DFT results

Within PBE, the neutral Hf_Ti defect (site 2 of 2) in HfZrTi2Se8 (Pm, No. 6) (24-atom cell, from the pure elements) is found to have a formation enthalpy of -0.8 eV.

Within PBEsol, Fe2CoNi (P4/mmm, No. 123) is found to have an average volume per atom of 11 Å3/atom.

Within r2SCAN, Si5Ge3 (P-43m) is found to have an average volume per atom of 21 Å3/atom.

Within PET-OMAD-S (machine-learned potential), Cu4Cd2Sn2Te7S (Cm, No. 8) is found to have a ΔHf of -0.2 eV atom⁻¹.

Y2ScInN4 (Cm, No. 8) was studied in PBE (remark: without LO-TO splitting), where its top zone-centre optical mode equals 569 cm⁻¹.

A freestanding sheet of Sn2SSe3 (P-3m1, No. 164) (1 layer) was studied in PBE+D3(BJ), where its energy of cleavage equals 0.4 J/m2.

GeC3 (P-4m2, No. 115) was studied in GFN1-xTB (tight binding), where its bulk modulus B0 equals 291 GPa.

Within PBE, the Cr_Nb defect in NbP (P-6m2, No. 187) (under +1.5% of biaxial strain in the (0001) plane, 12.5% Cr) is found to have an electronic DOS in a window of about ±0.4 eV centered on the Fermi energy of 0.379 states/eV per atom.

A (010) slab of HfZrSe4 (P21/m, No. 11) (4.0 Å film) was studied in PBEsol, where its computed band gap equals 1.5 eV.

The neutral V_S defect in WMoS2Se2 (P-6m2, No. 187) (under -1.5% of biaxial strain in the (0001) plane (on the ordered crystal's own axes), 24-atom cell, from the pure elements) was studied in MACE-MPA-0+D3(BJ) (machine-learned potential), where its formation enthalpy equals 3.5 eV.

Within PBE, the Cl_S defect (site 1 of 4) in Mo3ReS8 (Pmm2, No. 25) (1 in 16) (remark: doubtful: it includes the strain energy of another functional's geometry) is found to have an energy of substitution of 0.4 eV.

Within PBE+D3(BJ), the As_Se defect (next to 3 Sn) in NbSn2S4Se2 (P3m1, No. 156) (1 in 8) is found to have a unit-cell parameter a of 3.592 Å, a c of 17.67 Å, a doped-site bond distance d_avg, averaged over the 3 nearest neighbours of 2.696 Å and a relative change in volume per atom of -0.316 %.